Simulation summary

bixbyite In$_{2}$O$_{3}$, Os$_{\mathrm{In}}$, charge +3, spin 1, on the In site with 6 O at a mean 2.19 Å, about C2 symmetry, nucleus: In with 6 O at 2.08 to 2.43 Å, 3.43 Å from the atom with the most spin, mean of 2 alike by DFT-HSE06 (remark: the sign means little, as η is near 1) → ¹¹⁵In nuclear quadrupole coupling constant -64.1 MHz, quadrupolar asymmetry parameter η$_{Q}$ 0.92